DFT results

* Sc$_2$FeAu (space group P4/mmm): r2SCAN Sc 3d contribution to N(E$_F$) in states per eV per Sc atom 0.61, Fe 3d contribution to N(E$_F$) in states per eV per Fe atom 1.51, Au 5d contribution to N(E$_F$) in states per eV per Au atom 0.080
* AuInGa (space group F-43m): r2SCAN Au 5d contribution to N(E$_F$) in states per eV per Au atom 0.075, In 5s contribution to N(E$_F$) in states per eV per In atom 0.093, In 5p contribution to N(E$_F$) in states per eV per In atom 0.26, Ga 4s contribution to N(E$_F$) in states per eV per Ga atom 0.082, Ga 4p contribution to N(E$_F$) in states per eV per Ga atom 0.32
* YMg$_{11}$Ag (space group C2/m): r2SCAN Y 4d contribution to N(E$_F$) in states per eV per Y atom 1.36, Ag 4d contribution to N(E$_F$) in states per eV per Ag atom 0.024
* ZrMn$_6$Ge$_6$ (space group P6/mmm): r2SCAN Zr 4d contribution to N(E$_F$) in states per eV per Zr atom 0.46, Mn 3d contribution to N(E$_F$) in states per eV per Mn atom 0.35, Ge 4s contribution to N(E$_F$) in states per eV per Ge atom 0.018, Ge 4p contribution to N(E$_F$) in states per eV per Ge atom 0.12
* Ti$_6$MoPd (space group I4/mmm): r2SCAN Ti 3d contribution to N(E$_F$) in states per eV per Ti atom 1.10, Mo 4d contribution to N(E$_F$) in states per eV per Mo atom 0.60, Pd 4d contribution to N(E$_F$) in states per eV per Pd atom 0.25
* Ca3Au5 (space group P-62m): r2SCAN Ca 3d contribution to N(E$_F$) in states per eV per Ca atom 0.27, Au 5d contribution to N(E$_F$) in states per eV per Au atom 0.043
* SnAs$_3$ (space group R-3m): r2SCAN Sn 5s contribution to N(E$_F$) in states per eV per Sn atom 0.13, Sn 5p contribution to N(E$_F$) in states per eV per Sn atom 0.22, As 4s contribution to N(E$_F$) in states per eV per As atom 0.021, As 4p contribution to N(E$_F$) in states per eV per As atom 0.15
* Y2Zr4Al3C3 (space group C2/c): r2SCAN Y 4d contribution to N(E$_F$) in states per eV per Y atom 0.46, Zr 4d contribution to N(E$_F$) in states per eV per Zr atom 0.54, Al 3p contribution to N(E$_F$) in states per eV per Al atom 0.21, C 2p contribution to N(E$_F$) in states per eV per C atom 0.086
* BaHgSn (space group P6$_3$/mmc): r2SCAN Ba 5d contribution to N(E$_F$) in states per eV per Ba atom 0.15, Hg 5d contribution to N(E$_F$) in states per eV per Hg atom 0.003, Sn 5s contribution to N(E$_F$) in states per eV per Sn atom 0.003, Sn 5p contribution to N(E$_F$) in states per eV per Sn atom 0.047
* Zr$_5$MoN$_6$ (space group C2/m): r2SCAN Zr 4d contribution to N(E$_F$) in states per eV per Zr atom 0.61, Mo 4d contribution to N(E$_F$) in states per eV per Mo atom 0.76, N 2p contribution to N(E$_F$) in states per eV per N atom 0.13
* GdNiGeSi (space group Cmcm): r2SCAN Gd 5d contribution to N(E$_F$) in states per eV per Gd atom 0.43, Gd 4f contribution to N(E$_F$) in states per eV per Gd atom 0.043, Ni 3d contribution to N(E$_F$) in states per eV per Ni atom 0.31, Ge 4s contribution to N(E$_F$) in states per eV per Ge atom 0.034, Ge 4p contribution to N(E$_F$) in states per eV per Ge atom 0.21, Si 3p contribution to N(E$_F$) in states per eV per Si atom 0.19
* AsP (space group R-3m): r2SCAN+rVV10 As 4s contribution to N(E$_F$) in states per eV per As atom 0.012, As 4p contribution to N(E$_F$) in states per eV per As atom 0.10, P 3p contribution to N(E$_F$) in states per eV per P atom 0.056
* NbV$_2$Sn (space group P4/mmm): r2SCAN Nb 4d contribution to N(E$_F$) in states per eV per Nb atom 0.59, V 3d contribution to N(E$_F$) in states per eV per V atom 1.06, Sn 5s contribution to N(E$_F$) in states per eV per Sn atom 0.008, Sn 5p contribution to N(E$_F$) in states per eV per Sn atom 0.099
* quadruple perovskite Cu$_3$Mn$_4$ThO$_{12}$: r2SCAN+U Cu 3d contribution to N(E$_F$) in states per eV per Cu atom 0.10, Mn 3d contribution to N(E$_F$) in states per eV per Mn atom 0.49, Th 6d contribution to N(E$_F$) in states per eV per Th atom 0.012, Th 5f contribution to N(E$_F$) in states per eV per Th atom 0.008, O 2p contribution to N(E$_F$) in states per eV per O atom 0.11
* La$_6$As$_2$PS$_3$ (space group C2/m): r2SCAN+rVV10 La 5d contribution to N(E$_F$) in states per eV per La atom 0.53, La 4f contribution to N(E$_F$) in states per eV per La atom 0.095, As 4s contribution to N(E$_F$) in states per eV per As atom 0.001, As 4p contribution to N(E$_F$) in states per eV per As atom 0.075, P 3p contribution to N(E$_F$) in states per eV per P atom 0.061, S 3p contribution to N(E$_F$) in states per eV per S atom 0.050
* Ti$_2$Co$_3$Si (space group P6$_3$/mmc): r2SCAN Ti 3d contribution to N(E$_F$) in states per eV per Ti atom 0.94, Co 3d contribution to N(E$_F$) in states per eV per Co atom 0.87, Si 3p contribution to N(E$_F$) in states per eV per Si atom 0.34